With HSE, we obtain for monoclinic Rh3Te3BrCl2 (space group C2/m) a theoretical band gap of 1.60 eV.
With r2SCAN+rVV10, we obtain for orthorhombic Sn2SbSe2I3 (space group Cmc21) a theoretical band gap of 1.23 eV. In experiments on Sn2SbSe2I3 (phase not stated), the band gap is 1.22 eV.
Calculations on rhombohedral cesium lead fluoride (CsPbF3) (space group R3c) with HSE06+D3 yield a theoretical band gap of 4.76 eV.
With r²SCAN, we obtain for monoclinic TiNb3P8 (space group Pm) a theoretical band gap of 0.00 eV.